Crystal  Space group  Case  Functional  Remark  Substitution energy E_sub [eV]
Ba2MgAg3Sn4  C222  substitutional bismuth on the tin site (site 1 of 3), substitution level 1/12  GGA-PBEsol  -  0.1
Sn3GeSSe7  P3m1  substitutional bismuth on the selenium site (site 6 of 7), substitution level 1/21  r2SCAN+D3(BJ)  doubtful  1.7
Hf2S3Se  -  Te substituting for Se in a sheet, 1 in 6  HSE  -  0.9
CaCu2O3  Pmmn  substitutional nickel on the calcium site, substitution level 1/8  GGA-PBEsol  doubtful  5.3
Y3Sc3In2N8  P2/m  substitutional phosphorus on the nitrogen site (next to 1 In, 2 Sc and 3 Y), substitution level 1/16  SCAN+rVV10  doubtful: it includes the strain energy of another functional's geometry  2.7
KSn2I5  Fmmm  substitutional aluminum on the tin site, substitution level 1/8  r²SCAN  -  0.6
IrGaAl4  Fddd  substitutional ruthenium on the iridium site, substitution level 1/4  GGA-PBEsol  -  1.2
Th3P4-type La3Te4  -  substitutional selenium on the tellurium site, substitution level 1/16  optPBE-vdW  doubtful: it includes the strain energy of another functional's geometry  -0.6
Ni9Ge2As  P4/mmm  In substituting for Ge, 1 in 8  GGA-PBEsol  -  1.0
Sc4SbTe3  Cmmm  substitutional tin on the antimony site, substitution level 1/4  MACE-MPA-0 (machine-learned potential)  -  0.5
YCo2P2  P-3m1  substitutional bismuth on the phosphorus site, substitution level 1/12  GGA-PBEsol  -  3.2
Sc2VNi9  P4/mmm  substitutional tungsten on the vanadium site, substitution level 1/4  LDA  doubtful: it includes the strain energy of another functional's geometry  0.4